Simulation summary

Task: estimate the r2SCAN result for O4V3 in No. 214.
Answer: formation energy -2.50 eV atom⁻¹